Calculated properties

When the reaction Si-O + HF → Si-F + H-O of one molecule with one Si-O bond in a-SiO2 (at one 1.62 Å bond picked for a low transition state, with the attacked Si bonded to 4 O, and the leaving O to 2 Si at an angle of 128° to the bond) is calculated with r2SCAN+rVV10 (remark: barely checked against measurements; a learned potential made the glass; probably about 0.2 eV too low, to judge by coupled cluster on molecules; the highest of 2 saddles), the E(TS) − E(free molecule) − E(empty glass) is 0.45 eV and the activation energy Ea from the lowest-energy pre-reaction state at the bond is 0.88 eV. When the reaction [C4H8O]* + Ru(chd)(CO)3 → [C4H8O]Ru(chd)(CO)2* + CO (Ru(chd)(CO)3 = tricarbonyl(1,3-cyclohexadiene)ruthenium) at a full inhibitor layer of butanal (bound by butanal → C4H8O*; 0.9 per nm²) on amorphous Si3N4 with surface densities of 4.3 NH2 and 4.3 NH per nm² (1.16 nm² cell) is calculated with optB88-vdW//r2SCAN+rVV10 (remark: not checked against measurements; a structure isn't fully relaxed; from a constrained structure, not a true saddle; its edge-sharing tetrahedra may be unusually reactive; one patch of a glass that a learned potential made; the slab has a lower form), the transition-state energy referenced to the reactants at infinite separation is 2.92 eV and the activation energy Ea referenced to the adsorbed state is 3.91 eV.